formula; space group; case; functional; remark; result
the reaction Ti(CH3CH(CH2)CH3)(N(CH3)2)2Cl* + H* → Ti(N(CH3)2)2Cl* + CH3CH(CH3)CH3* on Al-terminated γ-TiAl(110); -; -; r2SCAN+rVV10//rev-vdW-DF2; "the same calculation in rev-vdW-DF2 missed its lab check; the slab's lower magnetic state isn't used"; activation barrier from the separately adsorbed reactants 0.97 eV
4H-silicon carbide; P6₃mc; Rh_Si, at the 2b Wyckoff position with 4 C nearest neighbours, average distance 1.89 Å; r2SCAN; -; "Bader charge of the Rh atom (defect charge +1) 0.61 e; Bader charge of the Rh atom (defect charge 0) 0.54 e; Bader charge of the Rh atom (defect charge -1) 0.45 e; Bader charge of the Rh atom (defect charge -2) 0.37 e"
interstitial S at an asymmetric Σ75 (3 -4 0)/(2 -11 10) GB in fcc Cu, 52.2°; -; ML-potential energy ranking 1 of 62 (1 = lowest energy), solute loading 1.04 atoms per nm²; PBEsol; "not checked against measurements; the solute changed the boundary's structure"; segregation energy from its most stable site in bulk Cu (negative if bound) -1.04 eV
a 3-layer stack of H-MoTe2 in AbA CaC AbA stacking; -; sites lettered from the bottom, anions in capitals, doped by two symmetric gates, carriers at 300 K, atoms held fixed; r2SCAN+rVV10; not checked against measurements; "share of the carriers on layer 1 from the bottom with 1×10¹³ electrons per cm² 0.24; share of the carriers on layer 2 from the bottom with 1×10¹³ electrons per cm² 0.51; share of the carriers on layer 3 from the bottom with 1×10¹³ electrons per cm² 0.24; share of the carriers on layer 1 from the bottom with 3×10¹³ electrons per cm² 0.31; share of the carriers on layer 2 from the bottom with 3×10¹³ electrons per cm² 0.39; share of the carriers on layer 3 from the bottom with 3×10¹³ electrons per cm² 0.31"